Simulation summary

As2Se3 [C2/m, No. 12], B interstitial (B_i), each chemical potential set to the energy per atom of the pure element by r2SCAN+rVV10 with HSE06 band edges (remark: a lower state may be missing; not checked against measurements) -> formation energy for E_F in the middle of the band gap 0.53 eV, stable charge state q at midgap E_F 1 e
hydrogenated amorphous carbon (a-C:H) with 36% H (modelled as C96H54), one Xe atom, at one cell's lowest site, centred 2.36 Å from the nearest atom of the undisturbed glass, closest contact Xe to H 2.67 Å by r2SCAN on r2SCAN+rVV10 geometries (remark: not checked against measurements; the glass is a bond-switching model) -> energy of solution from the gas phase (negative if energetically favourable) 0.96 eV